Computed values

[hybrid DFT (HSE06)] Fr2KInF6 (Fm-3m): calculated least direct gap = 7.72 eV, calculated band gap with spin-orbit coupling = 7.25 eV, calculated least direct gap with spin-orbit coupling = 7.25 eV